K3Co(CN)6 (P21/c) was studied in DFT (r2SCAN), where its second-order elastic constant C44 equals 6.2 GPa, its second-order elastic constant C55 equals 10.7 GPa, its second-order elastic constant C66 equals 2.2 GPa, its second-order elastic constant C15 equals -2.6 GPa, its second-order elastic constant C25 equals 2.1 GPa and its second-order elastic constant C35 equals 1.4 GPa. Ca2Pd2Ge (Fdd2, orthorhombic) was studied in DFT (r2SCAN), where its second-order elastic constant C44 equals 20.3 GPa, its second-order elastic constant C55 equals 34.0 GPa and its second-order elastic constant C66 equals 34.0 GPa. CaPt3Sn2 (P6/mmm) was studied in DFT (r2SCAN), where its product of resistivity and electron mean free path along the least favourable axis equals 21.0 ×10⁻¹⁶ Ω m². Rb2CaThSe4 (P2/m, monoclinic) was studied in hybrid DFT (HSE06), where its computed minimum direct energy gap equals 2.77 eV, its computed SOC-corrected band gap equals 2.66 eV and its computed direct gap Eg,dir with spin-orbit coupling included equals 2.66 eV. BaCa2MoO6 (R-3, rhombohedral) was studied in DFT (r2SCAN), where its formation enthalpy equals -2.8 eV per atom. HfFeIrSn (F-43m, cubic) was studied in DFT (r2SCAN), where its per-atom electron population of the occupied Sn(5s) states equals 1.3, its centre of gravity of the occupied Sn 5s states with respect to the Fermi energy equals -8.99 eV, its per-atom electron population of the occupied Sn(5p) states equals 3.0 and its centre of gravity of the occupied Sn 5p states with respect to the Fermi energy equals -4.27 eV. CuC10N3H9Cl2 (C2) was studied in hybrid DFT (HSE06), where its computed band gap equals 2.4 eV. Within DFT (r2SCAN), Sr2Zn2O2TeSe (P3m1, trigonal) is found to have a bulk modulus divided by modulus of rigidity of 1.96, a longitudinal sound velocity vL of 4.30 km/s, a transverse wave speed cT of 2.37 km/s, a Debye-averaged speed of sound of 2.64 km/s, a ΘD of 281 K and a minimum phonon thermal conductivity of 0.64 W m-1 K-1.